Computed values

At the ωB97M-V/SMD//B3LYP-D4 with no outer waters level, the reaction [Pt(OH)4(H2O)2] + C3H4N2 ⇌ [Pt(C3H4N2)(OH)4(H2O)] + H2O in aqueous solution (ligand, in any protonation state: imidazole) (remark: not checked against measurements, and ωB97M-V/SMD's mean absolute error on binding constants is 9.3 log units) shows a log10 equilibrium constant (25 °C) of 11.6 and a standard Gibbs free energy of reaction at 25 °C of -66.1 kJ/mol.
At the binary-encounter-Bethe (BEB) theory on G0W0 levels//ωB97X-D3(BJ) level, gaseous InH3(NCMe) (name: (acetonitrile)trihydridoindium) (remark: not checked against measurements) shows an electron-impact TICS at 70 eV of 12.2 Å², an electron-impact TICS at 100 eV of 11.9 Å², an electron-impact TICS at 200 eV of 9.63 Å², an electron-impact TICS at 500 eV of 5.82 Å² and an electron-impact TICS at 1000 eV of 3.58 Å².
At the r²SCAN level, an O atom (bonded to 2 In and 1 Ga; to 3 In and 1 Ga without the defect; 2.44 Å from the defect) at an O vacancy (charge 0; the missing O was bonded to 2 In, 1 Ga and 1 Zn; nearest metals Zn at 1.7 Å, Ga at 2.0 Å, In at 2.4 Å, In at 2.6 Å and Ga at 3.2 Å) in amorphous In-Ga-Zn oxide (In:Ga:Zn = 4:1:1) (remark: not checked against measurements; a learned potential made the glass; with the core hole its sign may differ) shows an O 1s binding energy shift in the initial-state approximation, relative to the O mean in the pristine film of -0.14 eV and an initial-state ΔBE(O 1s) vs. the same atom without the defect of -0.40 eV.
At the LAK on r2SCAN geometries level, an In atom (bonded to 6 O at 2.05 to 2.38 Å) in non-crystalline In-Ga oxide of metal composition In:Ga = 1:2 (defect-free quenched configuration #4) (remark: such values missed their lab check, which had only other elements; a learned potential made the glass) shows a ¹¹⁵In nuclear quadrupole coupling constant (C_Q) of -205 MHz.
According to HSE06, a V_O–2H complex near the Al2O3/In0.5Ga0.5As(110) interface (at a depth of 0.3 Å in a-Al2O3 from interface 1, its boundary with the upper In0.5Ga0.5As(110) surface) (remark: one site in one model; includes a wider rearrangement of the stack; not checked against measurements) has a binding energy of 2 H relative to free atoms (positive = bound), in charge state 0 before and after of 2.95 eV, an E_bind (positive = bound) referenced to 2 H atoms in vacuum, EF = EV of In0.5Ga0.5As of 4.95 eV, a binding energy vs. 2 free H atoms (bound if > 0), Fermi energy at the centre of the In0.5Ga0.5As gap of 4.43 eV and a binding energy w.r.t. 2 gas-phase H atoms (positive when bound), Fermi level at the conduction band edge of In0.5Ga0.5As of 3.91 eV.
According to LAK on r2SCAN geometries, Se-doped BP (F-43m, 6.7×10²⁰ cm⁻³, 1.56% of P sites substituted) (non-SOC calculation, ordered array of neutral impurities, host at its undoped r2SCAN lattice constants) (remark: not checked against measurements) has a Fermi-surface band velocity as a fraction of the undoped band's, corrected for folding by the dopant superlattice of 0.98, an unfolded spectral weight at the Fermi level of 93 %, a relative Se weight in the band's Fermi-surface states of 3.1 % and a wavefunction weight of the undoped band on the replaced atom at kF of 1.0 %.
According to r2SCAN+rVV10, the reaction O-WCl4* + NH3 → O-WCl3(NH2)* + HCl (co-reactant's ligand exchange; following O-H* + WCl5 → O-WCl4* + HCl; the grafted W is bonded to one O and one OH of the surface) on α-cristobalite SiO2(101) with 4.9 Q3 silanols (single Si-OH) per nm² (in-plane supercell area 1.63 nm²) has a bond distance of the new W-N bond in the product state of 1.91 Å.
At the optB88-vdW//rev-vdW-DF2 level, HCO(ads) on Mo(321) with an initial acetylacetonate coverage of 1.8 per nm² (1.67 nm² cell, acac: acetylacetonate) (remark: the same calculation in rev-vdW-DF2 missed its lab check on clean surfaces; the layer has a lower arrangement that the search missed) shows a formation energy referenced to gas-phase CH4, H2O and H2 of 0.14 eV.
According to r2SCAN with a full core hole, an O atom (of a hydroxyl; neighbours In at 2.12 Å (which has 5 O), In at 2.14 Å (5 O), In at 2.63 Å (6 O); H at 0.991 Å; 0.99 Å from the defect) at interstitial H (charge +1; as a hydroxyl; nearest metals Ga at 2.6 Å, In at 2.7 Å, In at 2.8 Å, In at 2.9 Å and Zn at 3.3 Å) in amorphous In-Ga-Zn oxide (In:Ga:Zn = 5:1:6) (1 eV broadening, energy scale calibrated to ZnO's measured peak) (remark: such values missed their lab check; a learned potential made the glass) has a photon energy at which the O K-edge absorption cross section first reaches 0.25 Mb of 533.28 eV, an intensity-weighted mean energy of the O K-edge absorption (528–548 eV) of 539.27 eV, an O K-edge NEXAFS peak position (1st of 3) of 534.3 eV, a photon energy of O K-edge absorption peak 2 of 3 of 538.3 eV and a photon energy at the 3rd of 3 O K-edge absorption maxima of 545.2 eV.
According to a collision-limit estimate on PBE0-D3(BJ) with Lindemann falloff, the gas-phase reaction Rh(Me-amd)(CO)2 → Rh(Me-amd)(CO) + CO (Me-amd: N,N'-dimethylacetamidinate) (remark: not checked against measurements) has a common logarithm of an upper bound to k in s⁻¹ at 300 °C, N2 bath gas at 100 Pa of -2.1.
According to rev-vdW-DF2, Al_6/GaN(10-10) (clean surface) (putative global minimum, unreacted with the surface) (remark: the same calculation in r2SCAN+rVV10 missed its lab check; the intact adatom is only metastable; a larger cell may hold a lower, longer shape; the flat form isn't level) has a binding energy per atom relative to isolated adatoms (positive = bound) of 0.62 eV and an energy to remove one atom from the cluster as an isolated adatom of 0.59 eV.
According to HSE06, freestanding 1T-SnS2 monolayer with one Si adatom (remark: depends on the cell's size; at one charge the adatom has sunk in, nearly as a split interstitial; the same atoms are lower as another defect; such values missed their lab check) has a (-/0) CTL above the VBM of 2.55 eV, a (-/0) CTL below the CBM of -0.02 eV and an absolute (0/-1) transition level (vacuum level = 0) of -4.90 eV.
According to TASK on r2SCAN geometries, rutile GeO2 (P42/mnm) doped with W on 4.17% of the Ge sites (1.5×10²¹ cm⁻³) (periodic neutral dopants, r2SCAN lattice of the undoped material, dopant site symmetry mmm, SOC not included) (remark: not checked against measurements; another form is close in energy, and other methods may prefer it; one dopant per cell can't show mixed charge states) has a number of delocalized host-band carriers per dopant atom of 0.00.
According to r²SCAN, an O atom (bonded to 4 In; 2.83 Å from the defect) at an O vacancy with one H 2.6 Å away (charge -1; as H on metal; the missing O was bonded to 2 In and 1 Ga; the metals nearest to the vacant site are Ga at 1.6 Å, In at 1.9 Å, In at 2.0 Å, Ga at 3.6 Å and In at 3.7 Å) in non-crystalline In-Ga oxide of metal composition In:Ga = 1:1 (remark: such values missed their lab check; a learned potential made the glass; metals trap two of the electrons, and in HSE06 such forms are almost never as stable as charge +1) has an oxygen-17 quadrupolar coupling C_Q of 2.78 MHz and a quadrupolar asymmetry parameter ηQ of 0.46.
At the HSE06 level, interstitial Zn diffusion in α-beryllium monoxide (path: the lowest for long-range travel within one plane, charge +2) (remark: not checked against measurements) shows a diffusion barrier of 1.16 eV, a ΔVm (> 0 if the migration barrier rises under compression) of 0.7 Å3, a strain derivative of the migration barrier for biaxial strain in the (001) plane (tensile positive) of 13 meV/%, a smallest signed change in migration barrier per unit tensile strain over all orientations, uniaxial stress along [100] of -2 meV/% and a maximum strain derivative of the migration barrier over orientations, uniaxial stress along [100] (tensile strain positive) of 15 meV/%.
According to r2SCAN+rVV10 with HSE06 band edges, interstitial Si in GeAsSe (Pnna) (remark: a lower state may be missing; the guest may have taken a host atom's site; a charge may not be stable) has a (-/0) CTL above the VBM of 1.61 eV and a (-/0) CTL below the CBM of 0.66 eV.